Relaxed structures from a DFT study of B in place of Zn at the 180° domain wall on (21-30) in wurtzite ZnO

They can include metastable forms and reference structures, such as a clean host or a free molecule. Learned potentials proposed many of the starting structures, and made any amorphous part.

The defect with the wall at one place (BO108Zn107, charge +1), relaxed in r2SCAN+rVV10:
216
Lattice="10.3901 0 0 0 8.5351 0 -0.0003 3.0373 28.6637" pbc="T T T"
O 2.84 0.244 0.362
O 8.045 0.238 0.357
Zn 4.87 0.256 0.387
Zn 10.075 0.255 0.363
Zn 7.473 2.046 0.749
O 0.242 2.07 0.725
Zn 2.272 2.055 0.748
O 5.444 2.067 0.737
O 2.841 5.736 1.443
O 8.04 5.733 1.441
Zn 4.867 5.74 1.468
Zn 10.068 5.737 1.456
O 0.266 7.569 1.768
Zn 2.243 7.561 1.774
O 5.465 7.567 1.779
Zn 7.442 7.559 1.772
O 2.864 2.683 2.49
Zn 4.839 2.684 2.493
O 8.06 2.681 2.49
Zn 10.035 2.682 2.487
O 0.267 4.512 2.845
Zn 2.242 4.515 2.845
O 5.464 4.512 2.849
Zn 7.439 4.513 2.843
O 2.862 8.17 3.542
O 8.059 8.169 3.541
Zn 10.032 8.173 3.547
Zn 4.836 8.174 3.553
O 0.265 1.468 3.905
Zn 2.24 1.464 3.91
O 5.461 1.468 3.908
Zn 7.436 1.462 3.91
O 2.863 5.12 4.611
Zn 4.836 5.122 4.617
O 8.059 5.119 4.608
Zn 10.032 5.121 4.616
O 0.265 6.955 4.962
Zn 2.241 6.954 4.96
O 5.462 6.954 4.961
Zn 7.438 6.953 4.959
O 2.863 2.071 5.674
Zn 4.839 2.071 5.675
O 8.059 2.07 5.673
Zn 10.035 2.07 5.675
O 0.265 3.905 6.029
Zn 2.238 3.904 6.02
O 5.46 3.905 6.026
Zn 7.434 3.903 6.017
O 2.862 7.556 6.73
Zn 4.837 7.56 6.725
O 8.058 7.554 6.729
Zn 10.033 7.559 6.73
Zn 7.432 0.849 7.079
O 0.264 0.855 7.096
Zn 2.237 0.85 7.081
O 5.459 0.853 7.091
O 2.862 4.514 7.789
Zn 4.837 4.511 7.79
O 8.06 4.512 7.785
Zn 10.034 4.511 7.796
Zn 2.238 6.342 8.146
O 5.461 6.342 8.146
Zn 7.437 6.34 8.146
O 0.263 6.343 8.158
O 2.861 1.462 8.855
Zn 4.838 1.467 8.856
O 8.06 1.458 8.852
Zn 10.036 1.467 8.864
O 0.237 3.295 9.208
Zn 2.265 3.289 9.174
O 5.438 3.291 9.191
Zn 7.465 3.285 9.167
O 2.838 6.958 9.906
Zn 4.867 6.973 9.887
O 8.043 6.95 9.906
Zn 10.073 6.969 9.908
Zn 2.27 8.774 10.248
Zn 7.471 8.765 10.241
O 0.24 8.786 10.281
O 5.442 8.783 10.263
Zn 5.473 3.914 11.044
O 7.506 3.896 11.048
Zn 0.28 3.917 11.064
O 2.308 3.901 11.054
Zn 2.873 5.712 11.418
O 4.907 5.726 11.42
Zn 8.074 5.704 11.416
O 10.106 5.73 11.459
Zn 0.291 9.396 12.14
O 2.317 9.391 12.125
Zn 5.484 9.395 12.12
O 7.516 9.385 12.119
Zn 2.92 2.679 12.434
Zn 8.117 2.673 12.427
O 4.896 2.686 12.458
O 10.095 2.692 12.491
Zn 0.324 6.341 13.204
O 2.298 6.339 13.186
Zn 5.529 6.345 13.151
O 7.507 6.339 13.186
Zn 2.926 8.172 13.504
O 4.902 8.17 13.528
Zn 8.13 8.173 13.5
O 10.104 8.182 13.565
Zn 0.353 3.302 14.234
O 2.321 3.294 14.228
Zn 5.542 3.296 14.202
O 7.515 3.289 14.217
Zn 2.952 5.118 14.571
O 4.924 5.124 14.587
Zn 8.14 5.111 14.57
O 10.117 5.12 14.674
Zn 0.347 8.812 15.309
O 2.319 8.785 15.292
Zn 5.548 8.785 15.268
O 7.523 8.787 15.288
Zn 2.957 2.079 15.62
O 4.931 2.081 15.638
Zn 8.148 2.082 15.613
O 10.126 2.125 15.709
Zn 5.561 5.705 16.339
Zn 0.367 5.735 16.409
O 2.322 5.729 16.352
O 7.551 5.694 16.371
O 4.953 7.546 16.685
Zn 2.984 7.557 16.656
Zn 8.131 7.55 16.661
O 10.104 7.55 16.701
O 2.324 2.671 17.407
Zn 5.574 2.703 17.378
O 7.567 2.714 17.4
Zn 0.369 2.689 17.467
O 4.852 4.505 17.749
Zn 2.887 4.504 17.753
Zn 8.232 4.517 17.771
O 10.273 4.62 18.117
Zn 0.377 8.085 18.442
O 2.331 8.146 18.431
Zn 5.572 8.14 18.447
O 7.561 8.127 18.464
O 10.122 9.915 18.796
Zn 3.004 9.962 18.771
O 4.973 9.984 18.777
Zn 8.141 9.971 18.773
B 0.386 5.104 19.47
O 1.91 5.111 19.472
Zn 5.552 5.118 19.472
O 7.5 5.117 19.471
O 10.273 6.523 19.742
Zn 2.888 6.89 19.817
O 4.853 6.915 19.82
Zn 8.24 6.879 19.811
O 2.336 10.613 20.507
Zn 5.581 10.639 20.534
Zn 0.383 10.667 20.479
O 7.572 10.657 20.527
O 10.275 4.154 20.556
Zn 2.894 3.917 20.841
O 4.857 3.911 20.849
Zn 8.234 3.937 20.831
Zn 0.371 7.522 21.53
Zn 5.576 7.554 21.549
O 7.568 7.55 21.52
O 2.325 7.551 21.561
O 10.145 9.379 21.825
Zn 2.979 9.38 21.912
O 4.953 9.383 21.902
Zn 8.16 9.385 21.915
Zn 0.372 4.567 22.547
O 2.326 4.531 22.596
Zn 5.565 4.508 22.603
O 7.555 4.507 22.567
O 10.104 6.357 22.938
Zn 2.985 6.348 22.988
O 4.955 6.341 22.959
Zn 8.128 6.345 22.985
Zn 0.36 9.984 23.638
O 2.33 9.993 23.652
Zn 5.553 9.992 23.689
O 7.531 9.987 23.66
O 10.127 3.305 23.897
Zn 2.957 3.29 24.007
O 4.931 3.295 23.999
Zn 8.148 3.287 24.005
O 2.319 6.947 24.719
O 7.513 6.946 24.726
Zn 0.349 6.956 24.725
Zn 5.54 6.953 24.749
O 10.115 8.789 25.048
Zn 2.941 8.778 25.089
O 4.913 8.78 25.08
Zn 8.142 8.773 25.093
Zn 0.326 3.891 25.731
O 2.3 3.897 25.748
O 7.509 3.896 25.747
Zn 5.531 3.898 25.79
O 4.901 5.724 26.132
O 10.102 5.721 26.104
Zn 2.926 5.719 26.151
Zn 8.128 5.72 26.153
O 2.296 9.383 26.836
O 7.492 9.379 26.836
Zn 0.321 9.394 26.852
Zn 5.515 9.392 26.871
O 10.11 11.225 27.135
Zn 2.882 11.214 27.164
O 4.913 11.218 27.171
Zn 8.08 11.207 27.162
O 2.311 6.342 27.883
O 7.51 6.336 27.884
Zn 0.282 6.355 27.877
Zn 5.477 6.357 27.897
Zn 2.876 8.156 28.25
O 10.103 8.169 28.234
O 4.907 8.168 28.252
Zn 8.071 8.151 28.25

The defect with the wall at one place (BO108Zn107, charge +1), relaxed in r2SCAN+rVV10:
216
Lattice="10.3901 0 0 0 8.5351 0 -0.0003 3.0373 28.6637" pbc="T T T"
O 2.876 0.245 0.415
O 8.075 0.249 0.421
Zn 4.909 0.262 0.411
Zn 10.103 0.264 0.431
O 0.277 2.077 0.825
Zn 2.309 2.053 0.783
O 5.476 2.073 0.786
Zn 7.51 2.061 0.785
O 2.868 5.733 1.486
Zn 4.9 5.742 1.486
O 8.067 5.739 1.492
Zn 10.093 5.744 1.507
Zn 2.267 7.557 1.794
O 5.488 7.569 1.824
Zn 7.464 7.562 1.802
O 0.289 7.575 1.857
Zn 4.856 2.692 2.518
O 2.878 2.686 2.553
O 8.087 2.687 2.553
Zn 10.061 2.689 2.571
O 0.281 4.529 2.931
Zn 2.256 4.521 2.867
O 5.484 4.518 2.894
Zn 7.46 4.519 2.871
O 2.871 8.172 3.584
Zn 4.845 8.178 3.569
O 8.065 8.176 3.595
Zn 10.034 8.184 3.601
Zn 2.247 1.458 3.937
Zn 7.435 1.465 3.938
O 0.27 1.467 4.04
O 5.462 1.471 3.954
Zn 4.84 5.132 4.635
O 2.865 5.134 4.655
O 8.069 5.132 4.659
Zn 10.041 5.158 4.676
Zn 2.24 6.964 4.98
O 5.457 6.963 5.004
Zn 7.431 6.961 4.987
O 0.262 7.007 5.075
O 2.838 2.04 5.738
Zn 4.828 2.052 5.706
O 8.067 2.076 5.719
Zn 10.023 2.082 5.777
Zn 2.258 3.897 6.028
Zn 7.406 3.903 6.024
O 0.285 3.897 6.067
O 5.437 3.893 6.052
Zn 4.816 7.585 6.745
O 2.823 7.596 6.767
O 8.066 7.552 6.774
Zn 10.021 7.571 6.834
Zn 2.158 0.863 7.138
O 5.538 0.852 7.116
Zn 7.503 0.851 7.12
O 0.117 0.967 7.483
Zn 10.014 4.432 7.809
O 2.83 4.473 7.831
Zn 4.819 4.486 7.814
O 8.06 4.492 7.798
Zn 2.25 6.317 8.14
O 5.418 6.331 8.144
Zn 7.388 6.309 8.138
O 0.269 6.261 8.162
O 2.892 1.463 8.838
Zn 4.84 1.465 8.839
O 8.481 1.457 8.839
B 10.006 1.45 8.837
O 0.119 2.869 9.109
Zn 2.151 3.225 9.178
Zn 7.503 3.236 9.183
O 5.538 3.262 9.186
Zn 10.009 7.013 9.846
O 2.82 7.003 9.894
Zn 4.811 6.986 9.9
O 8.056 6.959 9.874
O 0.116 9.035 9.922
Zn 2.157 8.818 10.197
O 5.534 8.793 10.216
Zn 7.498 8.798 10.209
O 2.824 3.896 10.886
Zn 4.816 3.901 10.916
O 8.066 3.897 10.927
Zn 10.02 3.869 10.897
O 0.246 5.726 11.192
Zn 2.232 5.731 11.282
O 5.438 5.729 11.269
Zn 7.412 5.726 11.279
O 2.836 9.388 11.934
Zn 10.019 9.448 11.913
Zn 4.826 9.389 11.97
O 8.065 9.412 11.963
O 0.287 2.704 12.304
O 5.436 2.687 12.326
Zn 2.262 2.691 12.351
Zn 7.405 2.694 12.355
O 2.859 6.334 13.027
O 8.06 6.34 13.019
Zn 10.03 6.33 13.004
Zn 4.837 6.338 13.056
O 0.263 8.186 13.263
Zn 2.242 8.168 13.372
O 5.459 8.177 13.366
Zn 7.433 8.172 13.374
O 2.876 3.292 14.093
Zn 4.849 3.299 14.116
O 8.069 3.294 14.086
Zn 10.041 3.303 14.091
O 0.274 5.136 14.414
O 5.476 5.126 14.447
Zn 2.247 5.119 14.46
Zn 7.448 5.125 14.456
O 2.879 8.778 15.115
O 8.087 8.779 15.115
Zn 10.061 8.773 15.097
Zn 4.857 8.78 15.157
O 0.285 2.067 15.471
Zn 2.259 2.067 15.52
O 5.487 2.071 15.5
Zn 7.461 2.067 15.518
O 2.894 5.726 16.203
Zn 4.871 5.739 16.237
O 8.09 5.731 16.203
Zn 10.065 5.74 16.218
O 0.276 7.571 16.501
Zn 2.306 7.555 16.529
O 5.473 7.564 16.538
Zn 7.504 7.562 16.531
O 8.074 2.69 17.249
Zn 10.103 2.701 17.243
O 2.875 2.684 17.251
Zn 4.908 2.704 17.263
O 0.281 4.516 17.6
Zn 2.313 4.499 17.617
O 5.477 4.515 17.619
Zn 7.509 4.504 17.617
Zn 0.308 8.174 18.393
O 2.338 8.159 18.388
Zn 5.514 8.175 18.417
O 7.542 8.165 18.393
Zn 2.909 9.967 18.78
O 4.938 9.986 18.768
Zn 8.11 9.976 18.779
O 10.14 9.989 18.755
Zn 0.314 5.122 19.486
O 2.341 5.119 19.472
Zn 5.514 5.125 19.498
O 7.541 5.122 19.474
Zn 2.939 6.945 19.803
Zn 8.138 6.948 19.805
O 4.916 6.952 19.809
O 10.116 6.954 19.797
Zn 0.346 10.603 20.517
O 2.32 10.602 20.52
Zn 5.542 10.605 20.523
O 7.517 10.605 20.521
Zn 2.941 3.899 20.874
O 4.916 3.897 20.879
Zn 8.138 3.901 20.876
O 10.113 3.898 20.875
Zn 0.348 7.559 21.577
O 2.321 7.555 21.571
Zn 5.543 7.56 21.583
O 7.517 7.557 21.573
Zn 2.944 9.383 21.94
O 4.918 9.389 21.938
Zn 8.14 9.385 21.941
O 10.114 9.389 21.935
Zn 0.347 4.507 22.645
O 2.32 4.505 22.639
Zn 5.542 4.508 22.647
O 7.516 4.506 22.641
Zn 2.94 6.339 22.99
O 4.917 6.34 22.992
Zn 8.138 6.34 22.991
O 10.114 6.341 22.992
Zn 0.344 9.992 23.705
O 2.319 9.991 23.703
Zn 5.54 9.993 23.705
O 7.516 9.992 23.705
Zn 2.944 3.289 24.048
O 4.918 3.291 24.056
Zn 8.14 3.29 24.05
O 10.114 3.291 24.059
Zn 0.346 6.945 24.76
O 2.32 6.94 24.76
Zn 5.542 6.946 24.755
O 7.517 6.942 24.761
Zn 2.946 8.77 25.11
O 4.92 8.774 25.121
Zn 8.142 8.772 25.112
O 10.115 8.776 25.126
Zn 0.345 3.897 25.826
O 2.319 3.899 25.816
Zn 5.542 3.897 25.82
O 7.517 3.9 25.82
Zn 2.942 5.726 26.177
O 4.918 5.728 26.177
Zn 8.141 5.728 26.177
O 10.116 5.729 26.189
Zn 0.343 9.387 26.894
O 2.32 9.379 26.883
Zn 5.541 9.387 26.886
O 7.518 9.384 26.886
Zn 2.915 11.206 27.198
O 4.941 11.212 27.221
Zn 8.114 11.211 27.205
O 10.143 11.216 27.238
O 2.337 6.337 27.937
O 7.542 6.345 27.937
Zn 0.307 6.354 27.939
Zn 5.513 6.358 27.917
Zn 2.91 8.152 28.272
O 4.938 8.168 28.294
Zn 8.111 8.16 28.278
O 10.141 8.171 28.311

The defect with the wall at one place (BO108Zn107, charge +1), relaxed in r2SCAN+rVV10:
216
Lattice="10.3901 0 0 0 8.5351 0 -0.0003 3.0373 28.6637" pbc="T T T"
O 2.859 0.243 0.39
O 8.056 0.243 0.388
Zn 4.889 0.255 0.398
Zn 10.087 0.253 0.398
O 0.261 2.069 0.76
Zn 2.291 2.055 0.762
O 5.458 2.068 0.757
Zn 7.489 2.054 0.759
O 2.857 5.736 1.468
Zn 4.886 5.74 1.477
O 8.055 5.736 1.466
Zn 10.083 5.738 1.482
O 0.282 7.568 1.81
Zn 2.259 7.561 1.79
O 5.479 7.568 1.804
Zn 7.456 7.561 1.788
O 2.878 2.685 2.516
Zn 4.853 2.687 2.502
O 8.075 2.685 2.512
Zn 10.05 2.685 2.509
O 0.28 4.515 2.886
Zn 2.256 4.516 2.86
O 5.477 4.514 2.873
Zn 7.453 4.516 2.857
O 2.874 8.175 3.57
Zn 4.848 8.179 3.563
O 8.072 8.174 3.566
Zn 10.045 8.178 3.573
O 0.276 1.474 3.944
Zn 2.251 1.468 3.925
O 5.473 1.472 3.931
Zn 7.447 1.467 3.919
O 2.872 5.12 4.64
Zn 4.847 5.123 4.629
O 8.072 5.119 4.635
Zn 10.044 5.119 4.649
O 0.275 6.956 4.996
Zn 2.25 6.955 4.971
O 5.472 6.956 4.98
Zn 7.448 6.952 4.966
O 2.87 2.078 5.701
Zn 4.846 2.079 5.685
O 8.068 2.076 5.693
Zn 10.043 2.079 5.702
Zn 2.243 3.909 6.041
Zn 7.442 3.907 6.035
O 0.27 3.912 6.091
O 5.468 3.91 6.055
Zn 4.841 7.564 6.729
O 8.067 7.558 6.744
Zn 10.04 7.564 6.749
O 2.867 7.559 6.751
Zn 7.431 0.848 7.077
O 0.273 0.86 7.133
Zn 2.247 0.853 7.094
O 5.458 0.857 7.111
O 2.859 4.515 7.827
Zn 4.838 4.515 7.809
O 8.071 4.517 7.814
Zn 10.044 4.519 7.855
Zn 7.439 6.343 8.145
O 5.465 6.346 8.158
O 0.27 6.36 8.2
Zn 2.245 6.35 8.16
O 2.856 1.465 8.885
Zn 4.835 1.472 8.867
O 8.067 1.457 8.851
Zn 10.037 1.472 8.883
Zn 2.25 3.287 9.193
O 5.449 3.292 9.212
Zn 7.471 3.276 9.172
O 0.219 3.294 9.301
O 2.856 6.978 9.92
Zn 4.891 6.994 9.891
O 8.038 6.959 9.913
Zn 10.065 7.006 9.931
Zn 7.484 8.779 10.243
Zn 2.253 8.778 10.269
O 5.461 8.801 10.283
O 0.215 8.832 10.361
O 7.549 3.847 11.074
O 2.312 3.9 11.082
Zn 5.492 3.887 11.065
Zn 0.309 3.911 11.153
Zn 2.926 5.703 11.394
O 4.952 5.715 11.404
Zn 8.053 5.687 11.385
O 10.083 5.708 11.433
Zn 5.52 9.42 12.131
O 7.579 9.414 12.119
Zn 0.315 9.415 12.228
O 2.314 9.38 12.155
Zn 2.864 2.669 12.463
O 4.831 2.683 12.469
Zn 8.206 2.679 12.469
O 10.254 2.793 12.841
Zn 0.356 6.265 13.15
O 2.309 6.318 13.152
Zn 5.549 6.315 13.157
O 7.536 6.293 13.179
Zn 2.984 8.132 13.492
Zn 8.12 8.136 13.482
O 10.101 8.086 13.526
O 4.954 8.155 13.504
B 0.373 3.279 14.199
O 1.895 3.283 14.196
Zn 5.543 3.296 14.194
O 7.489 3.284 14.18
O 10.26 4.695 14.465
Zn 8.229 5.045 14.524
Zn 2.873 5.058 14.536
O 4.837 5.09 14.536
Zn 0.374 8.837 15.207
O 2.325 8.783 15.233
O 7.561 8.824 15.243
O 10.264 2.325 15.279
Zn 5.573 8.811 15.259
Zn 8.222 2.106 15.543
Zn 2.884 2.087 15.56
O 4.849 2.084 15.566
Zn 0.364 5.692 16.249
O 7.561 5.718 16.233
O 2.318 5.721 16.281
Zn 5.569 5.724 16.263
O 10.138 7.548 16.548
Zn 2.974 7.549 16.633
O 4.948 7.551 16.622
Zn 8.153 7.554 16.63
Zn 0.368 2.737 17.27
O 2.323 2.7 17.319
Zn 5.562 2.677 17.322
O 7.552 2.675 17.285
Zn 2.983 4.518 17.706
O 4.953 4.511 17.675
Zn 8.125 4.515 17.7
O 10.101 4.527 17.658
Zn 0.361 8.154 18.356
O 2.331 8.165 18.372
Zn 5.555 8.162 18.405
O 7.532 8.159 18.376
O 10.128 10.008 18.621
Zn 2.957 9.997 18.733
O 4.933 9.999 18.721
Zn 8.147 9.993 18.73
Zn 0.351 5.125 19.444
O 2.324 5.121 19.438
O 7.517 5.12 19.442
Zn 5.543 5.121 19.466
Zn 8.144 6.949 19.814
Zn 2.945 6.954 19.811
O 4.918 6.951 19.798
O 10.119 6.96 19.767
Zn 0.339 10.596 20.449
O 2.312 10.6 20.476
Zn 5.544 10.602 20.507
O 7.522 10.6 20.476
O 10.113 3.891 20.824
Zn 2.937 3.893 20.863
O 4.912 3.894 20.85
Zn 8.139 3.895 20.864
Zn 0.341 7.559 21.558
O 2.313 7.557 21.556
Zn 5.535 7.558 21.578
O 7.511 7.557 21.557
Zn 2.934 9.392 21.915
O 4.91 9.391 21.907
Zn 8.133 9.389 21.917
O 10.109 9.397 21.872
Zn 0.335 4.5 22.61
O 2.309 4.505 22.61
Zn 5.531 4.505 22.628
O 7.507 4.504 22.609
Zn 2.932 6.336 22.98
O 4.907 6.336 22.972
Zn 8.129 6.335 22.982
O 10.104 6.336 22.954
Zn 0.331 9.992 23.666
O 2.306 9.992 23.67
Zn 5.527 9.993 23.688
O 7.505 9.991 23.67
Zn 2.931 3.288 24.033
O 4.905 3.29 24.029
Zn 8.128 3.288 24.033
O 10.101 3.29 24.017
Zn 0.332 6.944 24.733
O 2.306 6.941 24.734
Zn 5.528 6.946 24.745
O 7.503 6.941 24.734
Zn 2.929 8.772 25.092
O 4.904 8.775 25.092
Zn 8.128 8.771 25.092
O 10.101 8.777 25.078
Zn 0.327 3.894 25.798
O 2.302 3.898 25.788
Zn 5.522 3.896 25.806
O 7.498 3.898 25.788
O 10.097 5.727 26.146
Zn 2.926 5.726 26.161
O 4.9 5.727 26.152
Zn 8.123 5.725 26.161
Zn 0.323 9.384 26.863
O 2.3 9.379 26.854
Zn 5.52 9.386 26.871
O 7.498 9.379 26.854
Zn 2.892 11.206 27.184
O 4.92 11.21 27.195
Zn 8.09 11.206 27.184
O 10.118 11.21 27.192
O 2.322 6.343 27.908
O 7.519 6.344 27.906
Zn 0.292 6.356 27.902
Zn 5.488 6.359 27.904
Zn 2.888 8.158 28.262
O 4.919 8.17 28.272
Zn 8.088 8.158 28.262
O 10.118 8.171 28.272

The defect with the wall at one place (BO108Zn107, charge +1), relaxed in r2SCAN+rVV10:
216
Lattice="10.3901 0 0 0 8.5351 0 -0.0003 3.0373 28.6637" pbc="T T T"
O 2.864 0.245 0.39
O 8.061 0.243 0.391
Zn 4.894 0.254 0.399
Zn 10.091 0.254 0.398
O 0.266 2.07 0.757
Zn 2.297 2.056 0.759
O 5.463 2.068 0.756
Zn 7.494 2.055 0.76
O 2.863 5.737 1.468
Zn 4.892 5.739 1.479
O 8.061 5.735 1.47
Zn 10.089 5.739 1.482
O 0.288 7.569 1.809
Zn 2.265 7.562 1.79
O 5.485 7.567 1.805
Zn 7.462 7.561 1.791
O 2.885 2.688 2.512
Zn 4.86 2.688 2.501
O 8.082 2.687 2.512
Zn 10.056 2.688 2.505
O 0.287 4.516 2.886
Zn 2.264 4.518 2.861
O 5.485 4.515 2.877
Zn 7.461 4.517 2.865
O 2.883 8.176 3.569
Zn 4.857 8.177 3.566
O 8.079 8.173 3.57
Zn 10.052 8.178 3.573
O 0.285 1.475 3.938
Zn 2.259 1.469 3.92
O 5.481 1.472 3.927
Zn 7.456 1.468 3.919
O 2.883 5.123 4.639
Zn 4.858 5.123 4.635
O 8.08 5.118 4.645
Zn 10.053 5.122 4.648
O 0.285 6.958 4.997
Zn 2.26 6.957 4.97
O 5.481 6.956 4.986
Zn 7.457 6.953 4.972
O 2.879 2.082 5.694
Zn 4.855 2.079 5.679
O 8.08 2.076 5.691
Zn 10.054 2.082 5.694
Zn 2.256 3.912 6.043
O 0.28 3.914 6.09
O 5.482 3.907 6.059
Zn 7.458 3.905 6.051
O 2.879 7.565 6.75
Zn 4.855 7.561 6.741
O 8.076 7.558 6.754
Zn 10.051 7.564 6.752
O 0.282 0.864 7.126
Zn 2.256 0.86 7.087
O 5.471 0.86 7.105
Zn 7.444 0.854 7.079
O 2.881 4.519 7.822
Zn 4.858 4.512 7.809
O 8.075 4.503 7.837
Zn 10.048 4.523 7.848
Zn 7.443 6.336 8.144
Zn 2.252 6.351 8.146
O 5.471 6.345 8.17
O 0.279 6.362 8.2
O 2.873 1.471 8.872
Zn 4.85 1.463 8.859
O 8.066 1.461 8.858
Zn 10.036 1.475 8.869
Zn 2.247 3.295 9.205
O 5.48 3.292 9.247
Zn 7.456 3.283 9.239
O 0.276 3.292 9.293
O 8.068 6.934 9.932
O 2.878 6.983 9.926
Zn 4.859 6.955 9.931
Zn 10.039 6.996 9.949
Zn 2.246 8.796 10.248
Zn 7.475 8.762 10.226
O 0.21 8.838 10.343
O 5.457 8.78 10.267
O 2.8 3.926 10.986
Zn 4.827 3.916 10.962
O 8.142 3.859 11.006
Zn 10.144 3.922 11.048
O 5.475 5.707 11.321
Zn 7.5 5.675 11.292
O 0.246 5.752 11.343
Zn 2.273 5.759 11.289
O 2.292 9.383 12.139
Zn 5.485 9.42 12.105
O 7.547 9.393 12.108
Zn 0.29 9.424 12.209
Zn 8.129 2.638 12.502
Zn 2.779 2.676 12.48
O 4.8 2.657 12.49
O 10.255 2.791 12.841
Zn 0.304 6.266 13.215
O 2.311 6.33 13.178
Zn 5.513 6.314 13.181
O 7.565 6.279 13.178
Zn 2.969 8.137 13.478
Zn 8.099 8.121 13.473
O 10.082 8.095 13.517
O 4.941 8.15 13.493
B 0.357 3.275 14.181
O 1.883 3.291 14.194
Zn 5.513 3.287 14.184
O 7.462 3.278 14.19
O 10.24 4.696 14.461
Zn 8.21 5.039 14.523
Zn 2.866 5.067 14.534
O 4.83 5.086 14.538
Zn 0.363 8.844 15.199
O 2.313 8.791 15.226
Zn 5.56 8.812 15.25
O 7.549 8.822 15.235
O 10.251 2.329 15.276
Zn 8.211 2.099 15.549
Zn 2.876 2.089 15.565
O 4.839 2.08 15.574
O 7.552 5.714 16.237
Zn 0.357 5.693 16.255
O 2.309 5.72 16.284
Zn 5.562 5.723 16.269
O 10.129 7.55 16.54
Zn 2.963 7.552 16.623
O 4.938 7.551 16.616
Zn 8.143 7.552 16.624
Zn 0.359 2.737 17.267
O 2.314 2.702 17.32
Zn 5.556 2.676 17.324
O 7.546 2.673 17.287
Zn 2.976 4.519 17.709
O 4.946 4.51 17.678
Zn 8.118 4.513 17.703
O 10.093 4.527 17.659
Zn 0.355 8.154 18.35
O 2.324 8.166 18.367
Zn 5.547 8.162 18.399
O 7.525 8.157 18.371
O 10.121 10.008 18.619
Zn 2.951 9.997 18.732
O 4.926 9.998 18.722
Zn 8.141 9.99 18.732
Zn 0.346 5.125 19.445
O 2.318 5.121 19.441
O 7.511 5.12 19.445
Zn 5.537 5.121 19.468
Zn 8.138 6.95 19.811
Zn 2.939 6.956 19.806
O 4.914 6.951 19.795
O 10.114 6.961 19.763
Zn 0.335 10.595 20.447
O 2.308 10.599 20.476
Zn 5.539 10.602 20.507
O 7.518 10.599 20.477
O 10.109 3.89 20.824
Zn 2.933 3.892 20.864
O 4.909 3.894 20.852
Zn 8.135 3.894 20.866
Zn 0.338 7.559 21.555
O 2.31 7.558 21.554
Zn 5.532 7.558 21.575
O 7.508 7.557 21.555
Zn 2.931 9.391 21.915
O 4.907 9.39 21.908
Zn 8.131 9.388 21.918
O 10.106 9.397 21.872
Zn 0.333 4.5 22.61
O 2.307 4.505 22.61
Zn 5.529 4.505 22.629
O 7.505 4.504 22.611
Zn 2.931 6.336 22.978
O 4.906 6.336 22.97
Zn 8.127 6.336 22.98
O 10.103 6.336 22.953
Zn 0.33 9.992 23.665
O 2.305 9.992 23.67
Zn 5.527 9.992 23.689
O 7.504 9.991 23.671
Zn 2.931 3.288 24.033
O 4.904 3.289 24.03
Zn 8.127 3.288 24.035
O 10.1 3.289 24.018
Zn 0.333 6.944 24.731
O 2.306 6.942 24.732
Zn 5.528 6.946 24.743
O 7.503 6.941 24.733
Zn 2.93 8.772 25.091
O 4.904 8.775 25.093
Zn 8.128 8.771 25.093
O 10.102 8.777 25.078
Zn 0.328 3.894 25.797
O 2.304 3.898 25.789
Zn 5.524 3.896 25.806
O 7.5 3.898 25.79
O 10.099 5.728 26.144
Zn 2.927 5.726 26.159
O 4.902 5.727 26.151
Zn 8.124 5.726 26.161
Zn 0.326 9.384 26.863
O 2.303 9.38 26.854
Zn 5.523 9.385 26.872
O 7.501 9.379 26.856
Zn 2.895 11.207 27.185
O 4.923 11.21 27.196
Zn 8.092 11.207 27.186
O 10.12 11.21 27.193
O 2.325 6.345 27.905
O 7.523 6.345 27.906
Zn 0.295 6.357 27.9
Zn 5.492 6.358 27.903
Zn 2.893 8.159 28.263
O 4.923 8.169 28.273
Zn 8.091 8.159 28.265
O 10.121 8.171 28.272
